DFT results

CdHgSeTe in P3m1, (11-20) face, 4.6 Å film by r²SCAN -> valence band maximum below the vacuum level 5.73 eV
GaAlP2 in P-4m2, (100) surface, 17.5 Å film by SCAN -> electron affinity 4.36 eV
In2SeS in R3m by PBE+D3(BJ) -> formation energy from the elements -0.53 eV per atom
ordered PbTe0.75Se0.25 in Pm-3m by PBE0 (remark: doubtful: it includes the strain energy of another functional's geometry) -> mixing energy relative to PbSe and PbTe in the Fm-3m structure 28.75 meV/atom
quartz-type germanium(IV) oxide, (0001) face, 9.4 Å film by LDA -> electron affinity 5.44 eV
thallium bismuth diselenide in R-3m by GGA-PBE -> formation energy from the elements -0.45 eV per atom
LiZn, (111)-oriented film, about 14 Å thick, with Al for the outermost Zn by GGA-PBE -> N(E) within ~0.2 eV of E_F 0.333 states/eV per atom
Ru3Cu in P-6m2, (11-20) face, 6.8 Å film by PET-OMAD-S (machine-learned potential) -> γ_surf 3.07 J m-2
γ-titanium monoaluminide in P4/mmm, (110) face, 5.9 Å film by GGA-PBEsol -> calculated bandgap 0.00 eV; vs measured: bulk TiAl (phase not stated): band gap 0 eV (metallic, no gap)
TaNbCN in P3m1, (11-20) face, 4.5 Å film by GGA-PBEsol -> vacuum work function 4.09 eV
LuScSi2O7 in C2 by MACE-MPA-0 (machine-learned potential) -> bulk modulus B_0 153 GPa
YSc2Al2N5 in C2/m by GGA-PBE -> closest atom–atom distance 2.057 Å